First-principles data

Task: estimate the r2SCAN+rVV10 result for a sheet of BN [P-6m2] (3 layers).
Answer: CBM effective mass 0.50 mₑ

Q: What does DFT (PBE) give for the (010) surface of PbSnTe2 [C2/m] (4.6 Å film)?
A: The electron affinity χ is 3.66 eV.

Q: What does hybrid DFT (HSE06) give for GeSe2(110) surface [I-42d] (12.8 Å slab)?
A: The electron affinity χ is 4.43 eV.

Q: What does DFT (r2SCAN) give for a neutral Ga-on-P antisite (next to 3 Al and 1 Ga) in GaAlNP [P3m1] (under +0.8% of biaxial strain in the (0001) plane, 32-atom cell, from the pure elements) (remark: doubtful)?
A: The ΔE_f is 2.77 eV.